{"formula": "IrNi3Ag6Al2", "sg": "P3m1", "xc": "AM05", "remark": "doubtful: it includes the strain energy of another functional's geometry", "formation energy [eV/atom]": 0.1}
{"formula": "Y5AgSe8", "sg": "I-4", "xc": "HSE", "remark": "doubtful", "harmonic average of the effective mass of holes over crystal directions [mₑ]": 1.640}
{"formula": "Sr6TaO8", "sg": "Fm-3m", "case": "-3% biaxial strain in the (001) plane", "xc": "HSE", "calculated E_gap [eV]": 0.0}
{"formula": "Ba6Zn2HgIn3", "sg": "Immm", "case": "+2.25% shear strain between [010] and [100]", "xc": "r²SCAN", "mean NN distance [Å]": 3.592, "smallest first-neighbour distance of indium [Å]": 3.593, "first-shell In bond distance (max.) [Å]": 3.673}
{"formula": "CuGeF4", "sg": "C2/c", "xc": "HSE", "remark": "doubtful: it includes the strain energy of another functional's geometry", "formation energy [eV/atom]": -1.9}
{"formula": "BaLuCuFeO5", "sg": "P4mm", "xc": "GGA-PBEsol", "remark": "not the ground state", "R(589 nm) [%]": 17.08, "refractive index n (λ = 589 nm)": 2.021, "refractive index n (λ = 193 nm)": 2.167, "k (193 nm)": 0.902}
{"formula": "C6H11NSe5", "sg": "P1", "case": "at 2 GPa", "xc": "r²SCAN+D3(BJ)", "remark": "doubtful", "harmonic average of the effective mass of holes over crystal directions [mₑ]": 2.646}
{"formula": "MnCo2Ge", "sg": "Fm-3m", "case": "+1.6% biaxial strain in the (001) plane, other dimensions held", "xc": "r²SCAN", "mean NN distance [Å]": 2.489, "smallest first-neighbour distance of germanium [Å]": 2.489, "first-shell Ge bond distance (max.) [Å]": 2.489}
{"formula": "SrAg2F8", "sg": "I422", "xc": "vdW-DF-cx", "atomic volume [A^3/atom]": 16}
{"formula": "Co5Ni", "sg": "Cmmm", "case": "+1.6% uniaxial strain along [100]", "xc": "PBEsol+SOC", "DOS near EF (about ±0.2 eV) [states/eV per atom]": 1.155, "largest local spin magnetic moment μ_spin [μB]": 1.674, "highest atom-resolved orbital moment mL in absolute value [μB]": 0.074}
{"formula": "Ca4N2Se", "sg": "Cmcm", "case": "at 20 GPa", "xc": "HSE", "first-shell N bond distance (max.) [Å]": 2.451, "relative volume variation [%]": -18.06}
{"formula": "Ti6W5Al", "sg": "Immm", "case": "-1.5% uniaxial strain along [100]", "xc": "r²SCAN", "atomic volume [A^3/atom]": 16}
{"formula": "Ca6W2N6O", "sg": "R-3", "case": "at 6 GPa", "xc": "PET-OMat-S (machine-learned potential)", "atomic volume [A^3/atom]": 16}
{"formula": "FeN3O3Br", "sg": "P6_3mc", "xc": "r²SCAN+D3(BJ)", "remark": "doubtful", "electron band mass [mₑ]": 6.61}
{"formula": "Ni4Cu5Al3", "sg": "P3m1", "xc": "r²SCAN", "ρ_calc [g/cm³]": 7.592, "mean NN distance [Å]": 2.453, "cell parameter a [Å]": 4.024, "lattice parameter c [Å]": 9.879, "d_avg (Ni site to first-shell neighbours) [Å]": 2.600}
{"formula": "Ga2AlP3", "sg": "Cm", "case": "at 1 GPa", "xc": "r²SCAN", "calculated Eg^dir [eV]": 1.932}
{"formula": "YPdAl5", "sg": "P4/mmm", "case": "+1% uniaxial strain along [100], other dimensions held", "xc": "r²SCAN", "mean NN distance [Å]": 2.682, "smallest first-neighbour distance of yttrium [Å]": 2.979, "first-shell Y bond distance (max.) [Å]": 3.059}
{"formula": "LiRhNiGa", "sg": "F-43m", "xc": "PET-OMat-S (machine-learned potential)", "minimum optical phonon frequency ω_min at the Γ point (imaginary modes negative) [cm^-1]": 183.6}
{"formula": "LaYMnRh2", "sg": "Pmmn", "xc": "SevenNet-l3i5 (machine-learned potential)", "energy relative to the Pmmm ordering [meV/atom]": -7.307}
{"formula": "Fe2Ir5Ni2Si", "sg": "P4/mmm", "xc": "PBEsol+SOC", "DOS near EF (about ±0.2 eV) [states/eV per atom]": 1.147}
{"formula": "La2Zn3Si", "sg": "Fmmm", "xc": "PET-OMAD-S (machine-learned potential)", "remark": "doubtful: it relaxed to a cell whose proportions differ from the given one's by over 8%; without LO-TO splitting", "highest phonon wavenumber at q = 0 (without LO–TO splitting) [cm^-1]": 266}
{"formula": "C2H4S2", "sg": "Pna21", "case": "at 1.5 GPa", "xc": "HISS", "calculated E_gap [eV]": 3.4}
{"formula": "Ag2CdSiS3Te", "sg": "Cm", "case": "+1.6% biaxial strain in the (001) plane", "xc": "HSE", "calculated Eg^dir [eV]": 1.687, "harmonic average of the effective mass of holes over crystal directions [mₑ]": 0.795, "E_strain [meV/atom]": 2.063, "avg. in-plane stress (+ = tension) [GPa]": 0.882}
{"formula": "Fe4N3", "sg": "I4/mmm", "case": "spins ferromagnetic", "xc": "r²SCAN", "DOS near EF (about ±0.4 eV) [states/eV per atom]": 0.699, "near-EF spin polarization [%]": -24.78, "largest local spin magnetic moment μ_spin [μB]": 2.712}
{"formula": "Ni2AgSn", "sg": "Amm2", "xc": "GGA-PBEsol", "R(589 nm) [%]": 49.21, "refractive index n (λ = 589 nm)": 2.345, "k (589 nm)": 2.698, "refractive index n (λ = 193 nm)": 1.484, "k (193 nm)": 2.049}
{"formula": "Sb4As2TeS3", "sg": "Cm", "case": "+0.8% uniaxial strain along [010]", "xc": "HSE06+D3", "calculated E_gap [eV]": 0.6}
{"formula": "SeTe", "sg": "C2/m", "xc": "rev-vdW-DF2", "DOS near EF (about ±0.2 eV) [states/eV per atom]": 0.359}
{"formula": "Au3AgBi2In2", "sg": "Fmmm", "xc": "PET-MAD-S 1.6 (machine-learned potential)", "remark": "doubtful: it relaxed to a cell whose proportions differ from the given one's by over 8%", "formation energy [eV/atom]": 0.0}
{"formula": "HfZrTi2Nb4Ge4", "sg": "Amm2", "case": "+1% uniaxial strain along [100]", "xc": "MACE-MPA-0 (machine-learned potential)", "atomic volume [A^3/atom]": 18}
{"formula": "Li2ZnGeS4", "sg": "Fmm2", "xc": "PBEsol+D3", "remark": "doubtful: it includes the strain energy of another functional's geometry", "energy relative to the I-4 ordering [meV/atom]": 18.52}
{"formula": "Sc7Ni2Te2", "sg": "Imm2", "xc": "WC", "remark": "doubtful: it includes the strain energy of another functional's geometry", "formation energy [eV/atom]": -0.7}
{"formula": "KLi2Pb2Cl8", "sg": "P-1", "xc": "PET-MAD-S 1.6 (machine-learned potential)", "remark": "without LO-TO splitting", "highest phonon wavenumber at q = 0 (without LO–TO splitting) [cm^-1]": 455}